According to r²SCAN, PbMnRh2 in Fm-3m, #225 has a ΔHf of -0.28 eV per atom.
According to r2SCAN+U, FeCsAsF6 in C2, #5 has a cell volume per atom of 19.0 Å³ per atom.
According to r²SCAN, PtV6Ge in Pm-3, #200 has an unscreened plasma energy of the conduction electrons of 1.95 eV, a minimum Drude plasma frequency over polarization directions of 1.89 eV, a lowest-energy plasmon of 18.08 eV, a −ε′/ε″ (633 nm) of 0.25, a fraction of incident sunlight absorbed by an opaque specimen of 35 % and a visible light transmission (VLT) through a 10 nm film of 13 %.
According to r²SCAN, Au4Ag5Cu2 in P2/m, #10 has a density of states at the Fermi energy including spin-orbit interaction of 0.26 per eV per atom.
At the r2SCAN+rVV10 level, La4P2SeCl in P2/m shows an imaginary part of the interband dielectric function at 0.5 eV of 25, an imaginary part of the interband dielectric function at 0.75 eV of 25, an imaginary part of the interband dielectric function at 1 eV of 10, an imaginary part of the interband dielectric function at 1.25 eV of 4.2, an imaginary part of the interband dielectric function at 1.5 eV of 2.3 and an imaginary part of the interband dielectric function at 2 eV of 1.3.
At the r2SCAN+rVV10 level, Cs4AsH in C2/c, #15 shows a mean Bader basin volume V_Bader of Cs of 40.9 Å^3, a mean Bader basin volume V_Bader of As of 56.6 Å^3 and a mean Bader basin volume V_Bader of H of 18.1 Å^3.
According to r2SCAN+U, MnCaO3 in Imma, #74 has a 3d orbital population per Mn atom (occupied states) of 4.8, a VBM-referenced center of mass of the occupied Mn 3d partial DOS of -4.08 eV, a 2p orbital population per O atom (occupied states) of 5.1 and a VBM-referenced center of mass of the occupied O 2p partial DOS of -2.43 eV.
At the r²SCAN level, Mg6IrAu5 in Cmmm shows a ΔHf of -0.56 eV per atom.
At the r²SCAN level, Al5Cu4La2 in Fmmm, #69 shows a real relative permittivity (n² − k²) at 633 nm of -0.75 and an Im(ε) at 633 nm of 26.
At the r²SCAN level, Sn4Ag4Sr3 in Immm, #71 shows an imaginary part of the interband dielectric function at 0.5 eV of 46, an imaginary part of the interband dielectric function at 0.75 eV of 30, an imaginary part of the interband dielectric function at 1 eV of 16, an imaginary part of the interband dielectric function at 1.25 eV of 13, an imaginary part of the interband dielectric function at 1.5 eV of 12 and an imaginary part of the interband dielectric function at 2 eV of 10.
According to HSE, In9Sn4S17 in Pbam has a calculated band gap Eg of 0.00 eV.
At the r2SCAN+rVV10 level, RuTl3Cl7 in Cm, #8 shows an average ruthenium spin moment with its induced spin polarisation included of 2 μB.
According to r²SCAN, ZnAgCu2 in Cmcm, #63 has a real relative permittivity (n² − k²) at 633 nm of -20 and an Im(ε) at 633 nm of 6.3.
According to r²SCAN, Sn2Ga5In4 in P2/m, #10 has a product of resistivity and electron mean free path along the least favourable axis of 12.6 ×10⁻¹⁶ Ω m².
According to r²SCAN, Ag5PSe4Cl2 in Amm2, #38 has a minimum phosphorus–selenium bond distance d_min of 2.23 angstrom, a minimum silver–selenium bond distance d_min of 2.60 angstrom and a minimum silver–chlorine bond distance d_min of 2.62 angstrom.
According to r²SCAN, NaCaYS3O12 in R3c, #161 has an electric field gradient (EFG) Vzz at sodium nuclei of -0.51 ×10²¹ V/m², an asymmetry parameter of the electric field gradient at Na of 0.00, an absolute value of the nuclear quadrupole coupling constant of sodium of 1.28 MHz, a highest Na NQR frequency of 0.640 MHz, an electric field gradient (EFG) Vzz at calcium nuclei of 0.028 ×10²¹ V/m² and an asymmetry parameter of the electric field gradient at Ca of 0.00.
According to r2SCAN+rVV10, C5H5Cl2CuNO in P2_1/c, #14 has a spacing between the uppermost valence band and the next one of like spin of 0.00 eV.
According to r²SCAN, BaCmSi4N7 in P6_3mc, #186 has an electron effective mass of 0.50 m_0.
At the r²SCAN level, ZrNb2Al in Cmcm shows an unscreened plasma energy of the conduction electrons of 4.50 eV, a minimum Drude plasma frequency over polarization directions of 2.98 eV, a lowest-energy plasmon of 18.36 eV, a −ε′/ε″ (633 nm) of 0.21, a fraction of incident sunlight absorbed by an opaque specimen of 37 % and a visible light transmission (VLT) through a 10 nm film of 24 %.
According to HSE, KLiWF6 in C2/c has a maximum absolute local magnetic moment on W (atomic-sphere integration) of 0.92 μB.
At the r²SCAN level, Pd7Sc4Ge6 in Im-3m, #229 (remark: metallic, and in good metals electrons carry most of the heat) shows a ratio of bulk to shear moduli (K/G) of 2.47, a vl of 5.07 km/s, a transverse sound velocity of 2.60 km/s, a mean sound speed of 2.91 km/s, a Debye temperature of 340 K and an amorphous limit of the lattice thermal conductivity of 0.88 W m-1 K-1.
At the r2SCAN+rVV10 level, Y3SmTl4S8 in R-3m, #166 shows a ΔHf of -1.73 eV per atom.
At the r²SCAN level, LaZrFe10 in Pmmm shows a ΔHf of 0.07 eV per atom.
At the r²SCAN level, Sc4Ru2RhIn in R-3m shows an electric field gradient (EFG) Vzz at indium nuclei of -1.96 ×10²¹ V/m², an asymmetry parameter of the electric field gradient at In of 0.00, an absolute value of the nuclear quadrupole coupling constant of indium of 36.5 MHz and a highest In NQR frequency of 6.09 MHz.